First-principles data

| Formula | Space group | Method | Remark | ΔEf [eV atom⁻¹] |
|---|---|---|---|---|
| WMoS4 | P-6m2 | RPA@r2SCAN | - | -1.02 |
| SrZnAsF | P4/nmm | PBEsol+D3(BJ) | doubtful: it includes the strain energy of another functional's geometry | -1.93 |
| Ca2ScWS3O3 | P1 | vdW-DF-cx | doubtful: it includes the strain energy of another functional's geometry | -2.19 |
| Hg5S2Se3 | Imm2 | SOGGA | - | -0.17 |
| NbMo5 | Cmmm | HSE06 | - | -0.07 |
| MgBeZnSe3 | P3m1 | MACE-MPA-0 (machine-learned potential) | - | -0.86 |
| BaInN | P4/nmm | optB86b-vdW | - | -0.52 |
| V3S2Se4 | P-3m1 | r2SCAN+D3(BJ) | - | -0.92 |
| Sc2Zn2Sn | Cmmm | PET-OMat-S (machine-learned potential) | - | -0.47 |
| AgBO2 | I-42d | rev-vdW-DF2 | - | -1.55 |
| TiW2NbC4 | Pmm2 | r2SCAN | - | -0.39 |
| RbTlPdF3Br | Pm | PBEsol | - | -1.62 |
| Ta2Fe3Ni | R-3m | HSE06 | doubtful | 0.02 |
| HfPdCoSi2 | I-4m2 | r2SCAN-L | - | -0.55 |
| A15 Zr3Au | - | rSCAN | doubtful: it includes the strain energy of another functional's geometry | -0.38 |
| Ba2CuO2F2 | I4/mmm | TM | doubtful: it includes the strain energy of another functional's geometry | -2.72 |
| Rb2LiIrCl6 | I4/m | LDA | - | -1.79 |
| LaY3P4 | Pm-3m | PBEsol | - | -1.61 |
| KGaGe | P63/mmc | HSE06 | - | -0.22 |
| Hf2CuC | P63/mmc | SevenNet-l3i5 (machine-learned potential) | - | -0.53 |
| La2Sc2AlN5 | R3m | PBEsol | - | -1.38 |
| ZnCu7 | Fm-3m | PBEsol | - | -0.04 |
| Rb3K2AgBiSb | R3m | PET-OMAD-S+D3(BJ) (machine-learned potential) | - | -0.38 |
| AgNiP | P4/nmm | r2SCAN | - | -0.14 |